First-principles data

Task: estimate the optB88-vdW//r2SCAN+rVV10 result for bis(ethylcyclopentadienyl)ruthenium adsorbed on a full inhibitor layer of (dimethylamino)dimethyl(octyl)silane (bound by SiMe2(nOct)(NMe2) → SiC12H28N* + ½ H2; 1.1 per nm²), less one molecule per cell, on bare TiN(100) (1.78 nm² cell) (remark: not checked against measurements; its electronic state is in doubt).
Answer: energy of molecular adsorption, with negative values meaning bound -1.41 eV